{"compound": "Sc4Ru3Si", "space_group": "P4/mmm", "method": "BLYP", "computed band gap [eV]": 0.0}
{"compound": "monoclinic MgRh3B", "space_group": "C2", "system": "Zn on the Mg site (Zn_{Mg}), substituted fraction x = 1/6", "method": "optB86b-vdW", "remark": "doubtful: it includes the strain energy of another functional's geometry", "substitution energy [eV]": 0.6}